Calculated properties

With MACE-MPA-0 (machine-learned potential), we obtain for AsNbO4 (Cmmm, no. 65) a ΔHf of -1.96 eV/atom.

With optB88-vdW, we obtain for CuIn3 (I4/mmm, no. 139) (remark: doubtful: it includes the strain energy of another functional's geometry) a ΔHf of 0.21 eV/atom.